First-principles data

With DFT (r2SCAN), we obtain for DyFe4Al8 (I4/mmm) an average Bader charge of Dy of 1.42 e, an average Bader charge of Fe of -1.93 e and an average Bader charge of Al of 0.79 e.
With DFT (r2SCAN), we obtain for rhombohedral YHfPd2 (R-3m, no. 166) an average Bader charge of Y of 1.71 e, an average Bader charge of Hf of 1.47 e and an average Bader charge of Pd of -1.59 e.
Calculations on Ca2Ta2O7 (Fd-3m) with DFT (r2SCAN) yield an average Bader charge of Ca of 1.61 e, an average Bader charge of Ta of 3.07 e and an average Bader charge of O of -1.34 e.
Calculations on orthorhombic Nb14RhIr (Cmmm, no. 65) with DFT (r2SCAN) yield an average Bader charge of Nb of 0.23 e, an average Bader charge of Rh of -1.34 e and an average Bader charge of Ir of -1.83 e.
With DFT (r2SCAN), we obtain for hexagonal Mn6Si2B (P-62m, no. 189) an average Bader charge of Mn of 0.42 e, an average Bader charge of Si of -0.71 e and an average Bader charge of B of -1.11 e.
Calculations on triclinic C13H14N2O2 (P-1, no. 2) with r2SCAN+rVV10 yield an average Bader charge of C of 0.31 e, an average Bader charge of H of 0.08 e, an average Bader charge of O of -1.23 e and an average Bader charge of N of -1.33 e.
With DFT (r2SCAN), we obtain for tetragonal LiGdCr2O8 (I-4m2, no. 119) an average Bader charge of Li of 0.94 e, an average Bader charge of Gd of 2.26 e, an average Bader charge of Cr of 2.20 e and an average Bader charge of O of -0.95 e.
With DFT (r2SCAN), we obtain for monoclinic La2RuAgZn (P21/m, no. 11) an average Bader charge of La of 1.21 e, an average Bader charge of Ru of -1.29 e, an average Bader charge of Ag of -0.98 e and an average Bader charge of Zn of -0.15 e.